Calculated properties

[HSE06 hybrid DFT] 4H-silicon carbide, H_i–C_i pair, total magnetic moment 1 μB for q = 0 and 0 μB for q = -1, metastable configuration at q = -1 (remark: such barriers missed their lab check, and real ones can be far lower): classical activation energy for electron capture at charge 0, from the CC diagram = 0.01 eV, Marcus electron-capture barrier, q = 0 = 0.01 eV
[DFT-LDA] Cd-doped layered hexagonal ZnS (4.17% of cation sites, layers held flat), fully relaxed, single Zn46Cd2S48 SQS (remark: not checked against measurements): energy relative to the wurtzite phase = 354.6 meV per formula unit
[HSE06 ΔSCF on r²SCAN geometries] HfZrO4 (HZO) (No. 7), H_i–Y_Hf pair, polar orthorhombic phase, Hf and Zr in alternate (001) planes, charge -2, atom: Hf with 7 O at 2.08 to 2.37 Å and 1 H at 2.09 Å, 2.1 Å from the defect (remark: such values missed their lab check, which had only other elements; the frozen core may make Hf's shifts 10 to 20% too large): ΔBE(Hf 4f) vs. defect-free bulk = -0.33 eV
[HISS] rock-salt magnesium oxide, Ti_Mg defect, total magnetic moment 0 μB for q = +2 and 1 μB for q = +1 (remark: such values missed their lab check): classical (Franck-Condon) emission energy for radiative electron capture at charge +2 = 3.10 eV, vertical defect-to-conduction-band transition energy, initial charge +1 = 5.90 eV, vertical optical emission energy, defect to valence band, charge +1 before capture = 1.91 eV, E_abs for hole photoemission to the valence band from q = +2 (vertical) = 4.71 eV
[LAK on r²SCAN geometries] amorphous In-Zn mixed oxide with a molar In-to-Zn ratio of 2:1, O atom (bonded to 4 In; 2.95 Å from the defect) at an O vacancy with one H 3.1 Å away (charge -1; as H on metal; the missing O was bonded to 3 In; the metals nearest to the vacant site are In at 1.5 Å, In at 2.1 Å, In at 2.4 Å, Zn at 2.4 Å and In at 3.6 Å) (remark: such values missed their lab check; a learned potential made the glass; it may ionize in a larger cell; metals trap two of the electrons, and in HSE06 such forms are almost never as stable as charge +1; includes a lasting rearrangement of the glass): C_Q(¹⁷O) = -1.97 MHz
[r2SCAN meta-GGA] amorphous Ga2O3, Ga atom (bonded to 4 O; 2.39 Å from the defect) at interstitial H (charge -1; as a hydroxyl; nearest metals Ga at 2.4 Å, Ga at 2.4 Å, Ga at 2.6 Å, Ga at 2.6 Å and Ga at 2.6 Å) (remark: such values missed their lab check; a learned potential made the glass; metals trap two of the electrons; includes a lasting rearrangement of the glass): ⁷¹Ga quadrupole coupling constant (C_Q) = -23.5 MHz, quadrupolar asymmetry parameter ηQ = 0.48
[r2SCAN meta-GGA] ZB gallium arsenide, H_i–V_As pair, total magnetic moment 1 μB for q = +1 and 0 μB for q = 0 (remark: one charge is never the lowest (negative U); one vibration describes it poorly; from an extrapolated curve; such values missed their lab check): Huang–Rhys factor for lattice relaxation after the charge-state change 0 → +1, evaluated in charge state +1 = 64
[DD-PBE0 on HSE06 geometries] monoclinic zirconium dioxide, F_i–Nb_Zr pair, charge +1, spin 1/2, about C1 symmetry, nucleus: Zr with 7 O at 2.07 to 2.26 Å, 2.2 Å from the atom with the most spin (remark: a lower, rearranged state exists): quadrupolar coupling constant of ⁹¹Zr = -34.9 MHz, integrated spin magnetization in the atom's Voronoi volume = -0.016 electrons
[harmonic transition-state theory on RPBE//rev-vdW-DF2] the reaction Ni(EtCp)2* → Ni(cyclo[C(CHCH3)CHCHCHCH])(EtCp)* + H* on Al/Ni-terminated NiAl(110) precovered with 1.8 CH3CH(CH2)CH3 per nm², 1.64 nm² cell (remark: may be too fast, as any rise to the separated fragments isn't counted; the reactant is unbound in this method, so this means little): log10 of the forward rate constant in s⁻¹ at 200 °C = 5.0, log10 of the forward rate constant in s⁻¹ at 300 °C = 6.4, log10 of the forward rate constant in s⁻¹ at 400 °C = 7.4
[B2GP-PLYP-D3(BJ)//ωB97X-D3(BJ)] gaseous Ta(O)Me, name: methyloxotantalum (remark: not checked against measurements; lacks much of the ion's spin-orbit lowering): AEA = 1.22 eV
[PBEsol ΔSCF on r²SCAN geometries] diamond (carbon), Sn_C–Mg_C pair, charge -2, atom: Sn with 6 C at 1.98 to 2.35 Å and 1 Mg at 2.29 Å, part of the defect (remark: such values missed their lab check, which had only other elements; one k-point can split like atoms by about 0.3 eV): ΔEB(Sn 3d) relative to Sn_C (q = 0) = -2.21 eV
[HSE06 on r²SCAN+rVV10 geometries] lanthanum-doped ZrO2, antipolar orthorhombic phase (Pbca), 12.5% of cation sites doped, 3.12% of oxygen sites vacant as compensation, polar-phase (111) in-plane lattice, ε∥ = 0%, this phase in its lowest-energy epitaxial orientation, single quasirandom Zr28La4O62 supercell (remark: not checked against measurements): calculated Eg (counting any defect levels) = 5.16 eV
[ωB97M-V//ωB97X-D3(BJ)] the gas-phase protolysis WH2Cl3 + H2 → WH3Cl2 + HCl (remark: this method missed its lab check on transition metals' reaction enthalpies; a structure keeps a stray imaginary mode; strong spin-orbit coupling is left out): H(products) − H(reactants) at 298 K = 89.4 kJ/mol, Gibbs free energy of reaction at 100 °C and 1 bar = 83.5 kJ/mol, Gibbs free energy of reaction at 200 °C and 1 bar = 81.6 kJ/mol, Gibbs free energy of reaction at 300 °C and 1 bar = 79.8 kJ/mol, Gibbs free energy of reaction at 400 °C and 1 bar = 78.0 kJ/mol
[r²SCAN+rVV10] bare TiN(111), ending in Ti, etch step SF6(g) → 6 F (each on 3 Ti) + S (on 3 Ti) (SF6 breaking its S-F bond), 0.93 nm² cell (remark: its electronic state is in doubt; r2SCAN+rVV10's magnetism here may be an artefact): ZPVE correction to the adsorption energy before reaction = -0.02 eV
[binary-encounter-Bethe (BEB) theory on G0W0 levels//ωB97X-D3(BJ)] gaseous CuCl(OH2), name: aquachlorocopper (remark: not checked against measurements): k_ion (Maxwellian electrons, kBT = 2 eV) = 3.4e-16 m³/s, k_ion (Maxwellian electrons, kBT = 3 eV) = 2.4e-15 m³/s, k_ion (Maxwellian electrons, kBT = 5 eV) = 1.3e-14 m³/s, k_ion (Maxwellian electrons, kBT = 10 eV) = 6.3e-14 m³/s
[ωB97M-V/C-PCM//B3LYP-D4] the aqueous oxidation of the Ge-H bond of GeH2(GeH3)-H (a cluster model of germanium) by ClO⁻, 3 further explicit waters, etchant at 1 mol/L, one-step oxidation (remark: this method missed its lab check): relative Gibbs energy of the pre-reactive complex (25 °C, separated reactants as zero) = 42.2 kJ/mol, Gibbs energy of the transition state relative to the separated reactants (Ge-O forms, H-O forms, Ge-H breaks and O-Cl breaks, 25 °C) = 141.3 kJ/mol, ΔG of the product complex vs. separated reactants (25 °C) = -314.9 kJ/mol
[RPBE on r²SCAN geometries] interstitially incorporated Y in amorphous MoN, inserted into the largest voids, then relaxed, average over sites (remark: the same calculation in r2SCAN missed its lab check; a learned potential made the glass; other atoms move most in some hops; the glass settled further at some sites; single hops understate the barrier to diffusion): lowest hopping barrier (single jump) = 1.69 eV, saddle-point solution energy of the lowest-barrier hop vs. bulk Y = -0.27 eV
[harmonic transition-state theory on rev-vdW-DF2] reaction SiH3Cl* → SiH3* + Cl* on Si-terminated MnP-type RhSi(011) (axes b < a < c) precovered with 4.4 PF3 per nm², supercell area of 1.58 nm² (remark: this method missed its lab check on clean surfaces' barriers): 300 °C reverse rate constant per site at unit coverages, log10(k/s⁻¹) = -2.7, common logarithm of the reaction probability per surface collision from the gas phase at 300 °C, layer blocking not included = -13.9
[r²SCAN+rVV10] Ti(NMe2)4 adsorbed on bare hexagonal La2O3(0001), non-dissociative adsorption, θ = 0.83 nm⁻²: net QTAIM charge of the adsorbate = -0.09 e, adsorption-induced change in vacuum level, ΔE_vac = -0.22 eV
[RPBE//rev-vdW-DF2] RhCl3 adsorbed on Al/Rh-terminated RhAl(110) precovered with 5.9 Cl per nm², 1.01 nm² cell (remark: the same calculation in rev-vdW-DF2 missed its lab check on clean surfaces; an adsorbed state may be short-lived): chemisorption or physisorption energy (negative if bound) = -1.18 eV
[r2SCAN meta-GGA] Ga7AlAs8 (F-43m), Cd on Ga's site, an ordered alloy, on the 24g site with 4 As neighbours at a mean 2.46 Å: d_min(Cd–As), q = -1 = 2.57 Å, Cd displacement from the ideal lattice site, charge state -1 = 0.03 Å
[transition-state theory with Eckart tunneling on ωB97M-V//ωB97X-D3(BJ)] the gas-phase protolysis TiCpCl3 + HI → TiCl3I + CpH (remark: this method missed its lab check on rates): log₁₀ of the second-order rate constant (cm³ molecule⁻¹ s⁻¹) in the infinite-pressure limit at 100 °C = -38.3, log₁₀ of the second-order rate constant (cm³ molecule⁻¹ s⁻¹) in the infinite-pressure limit at 200 °C = -33.4, log₁₀ of the second-order rate constant (cm³ molecule⁻¹ s⁻¹) in the infinite-pressure limit at 300 °C = -30.1, log₁₀ of the second-order rate constant (cm³ molecule⁻¹ s⁻¹) in the infinite-pressure limit at 400 °C = -27.8
[r²SCAN ΔSCF on r²SCAN+rVV10 geometries] non-crystalline SiO2 carrying 4.1 OH per nm² of surface, C atom (in C2H6NSb; bonded to 3 H and N; one of 2 alike) of the adsorbed product of the step O-H* + O-Sb(NMe2)2* → (O)2Sb(NMe2)* + HNMe2 (earlier: Sb(NMe2)3 binds at O-H and loses NMe2 as HNMe2), adsorbed at a surface density of 0.69 × 10¹⁴ per cm² (remark: not checked against measurements; one small patch, and a learned potential made the glass; the surface is metastable, as it has a lower form; the product may have lower forms; less sure, as electrons probably drifted into a level that the hole pulls down): core-level C 1s binding-energy shift (relative to C bonded to 3 H and N in gaseous Sb(NMe2)3) = 0.22 eV, final-state (screening) part of the C 1s shift (relative to C bonded to 3 H and N in gaseous Sb(NMe2)3) = -0.43 eV
[r²SCAN+rVV10] AlN(10-10) surface with one OH on every surface Al atom and one H on every surface N atom, etch step *Al + *OH + HF(g) + HF(g) → *Al-F + HF(g) + H2O(g) (HF turning OH into H2O, with a second HF as the proton's relay), cell area 0.93 nm² (remark: the surface is metastable, as it has a lower form; so low a frequency is only rough): lower limit for the imaginary reaction-coordinate frequency of the activated complex = 122 1/cm
[r2SCAN meta-GGA] amorphous In-Ga mixed oxide with a molar In-to-Ga ratio of 1:1, O atom (of a hydroxyl; neighbours Ga at 1.87 Å (which has 4 O), Ga at 1.94 Å (5 O); H at 0.997 Å; 1.0 Å from the defect) at an O vacancy holding two H (charge +2; as one H on metal and a hydroxyl; the missing O was bonded to 3 Ga; nearest metals Ga at 1.9 Å, Ga at 2.0 Å, Ga at 2.4 Å, In at 3.3 Å and Ga at 3.3 Å) (remark: not checked against measurements; a learned potential made the glass; without the cell's charged background, about 0.2 eV higher per unit of positive charge; with the core hole its sign may differ): O 1s XPS binding energy shift (initial-state approximation) referenced to the mean of all O sites in the defect-free film = 0.92 eV, defect-induced initial-state shift in the O 1s binding energy of the same atom = 1.17 eV
[HSE06 ΔSCF on r²SCAN+rVV10 geometries] adsorbate-free Ge(100) with buckled Ge-Ge dimers in a p(2×2) arrangement, O atom (bonded to C, and to Ge of the surface) of intact adsorbed CF3COOH, adsorbed at a surface density of 0.78 × 10¹⁴ per cm² (remark: not checked against measurements): O 1s binding energy shift relative to O bonded to C in gas-phase CF3COOH = -3.89 eV
[HISS + transition-state theory with a kT/h prefactor] an O vacancy near the interface of amorphous Al2O3 on amorphous SiO2, 5.2 Å into the amorphous Al2O3 from interface 1, total charge +2, reaction: H in the O vacancy + H on a nearby anion → the vacancy + H2 (remark: one path at one site in one model; the vacancy has moved by the end; an end point may not be fully relaxed; may include a change elsewhere in the stack; not checked against measurements): log10 of the ZPE-corrected reverse rate constant in s⁻¹ at 125 °C = -4.9, log10 of the ZPE-corrected reverse rate constant in s⁻¹ at 400 °C = 2.6
[r2SCAN meta-GGA] amorphous In-Zn mixed oxide with a molar In-to-Zn ratio of 1:5, O atom (neighbours Zn at 1.95 Å (which has 4 O), Zn at 1.96 Å (4 O), Zn at 2.17 Å (5 O), In at 2.18 Å (6 O); 3.18 Å from the defect) at an O vacancy holding one H (charge +1; as H on metal; the missing O was bonded to 4 Zn; nearest metals Zn at 1.9 Å, Zn at 2.0 Å, Zn at 2.1 Å, Zn at 3.1 Å and Zn at 3.1 Å) (remark: not checked against measurements; a learned potential made the glass; without the cell's charged background, about 0.2 eV higher per unit of positive charge; with the core hole its sign may differ): O 1s XPS binding energy shift (initial-state approximation) referenced to the mean of all O sites in the defect-free film = -0.57 eV, defect-induced initial-state shift in the O 1s binding energy of the same atom = -0.47 eV
[r2SCAN meta-GGA] amorphous In-Ga-Zn oxide (In:Ga:Zn = 1:4:1), Ga atom (bonded to 6 O; 3.65 Å from the defect) at interstitial H (charge +1; as a hydroxyl; nearest metals Ga at 2.5 Å, Ga at 2.5 Å, Ga at 2.8 Å, Ga at 2.8 Å and In at 3.0 Å) (remark: such values missed their lab check; a learned potential made the glass; the sign means little, as η is near 1): ⁷¹Ga quadrupole coupling constant (C_Q) = -23.2 MHz, quadrupolar asymmetry parameter ηQ = 0.92
[PBEsol on HSE06 geometries] diamond cubic silicon, H_i–Ag_Si pair, charge state 0, S = 1, approximately C_3v symmetry (remark: not fully relaxed): net spin magnetization summed over all Ag sites = 0.22 electrons, net spin magnetization summed over all H sites = 0.03 electrons, net spin magnetization summed over all Si sites = 1.75 electrons
[r2SCAN meta-GGA] wurtzite gallium nitride, N_i–B_Ga pair, charge +2, Cs symmetry, local vibrational mode: the 10th highest of 11, in a phonon gap: modal KE fraction (N neighbour, 1.46 Å from defect B) = 0.56, kinetic energy distribution (KED) fraction for the B atom in the defect = 0.22, modal KE fraction (N neighbour, 1.47 Å from defect B) = 0.04, normalised kinetic energy distribution (KED) weight in the mode for a neighbouring N atom 1.40 Å away from the defect's N = 0.03, inclination to the c axis of the motion of the boron atom in the defect = 88 °
[r²SCAN+rVV10//rev-vdW-DF2] reaction Rh(MeCp)(chd)* + H* → Rh(chd)* + MeCpH* on Rh(111) precovered with 10.2 H per nm², 1.57 nm² cell, MeCpH: 1-methylcyclopentadiene, chd: 1,3-cyclohexadiene (remark: the same calculation in rev-vdW-DF2 missed its lab check on clean surfaces' barriers; the path may rise further; the barrier may be too low, as DFT didn't follow the whole path; only an estimate, as no saddle converged; the slab's lower magnetic state isn't used): activation barrier from reactants adsorbed at infinite separation = 0.62 eV